Task: estimate the r2SCAN+rVV10 result for the NbOI₂-type NbOClI monolayer with Cl-bridged metal dimers (Cl and I alternating on the bridges) (with the ferroelectric distortion removed, cell fully relaxed) (remark: not checked against measurements).
Answer: energy relative to the polar form 9.51 meV per 8-atom cell